Computed values

Task: estimate the DFT-PBEsol result for TaRuCoGa in F-43m, #216 ((111)-plane biaxial strain: +2%).
Answer: density of states within about 0.2 eV of the Fermi level 0.523 states/eV per atom, mean Fermi velocity 2.712 10⁵ m/s, spin polarisation near the Fermi level 58.70 %, largest spin moment on one atom 0.812 μB, magnetocrystalline anisotropy (positive for an easy axis) 0.017 meV/atom and magnetocrystalline anisotropy per volume (positive for an easy axis) 0.195 MJ/m³

Q: What does rVV10 give for Rh5Mn in P-3m1, #164?
A: The density of states within about 0.2 eV of the Fermi level is 1.436 states/eV per atom, the spin polarisation near the Fermi level is 2.20 % and the largest spin moment on one atom is 1.814 μB.

Task: estimate the rSCAN result for Ge2SiC in R-3m (at 2 GPa).
Answer: density of states within about 0.2 eV of the Fermi level 0.195 states/eV per atom

Task: estimate the hybrid DFT (HSE06) result for hexagonal TaSi2 (uniaxial [11-20] strain of -1%).
Answer: density of states within about 0.2 eV of the Fermi level 0.255 states/eV per atom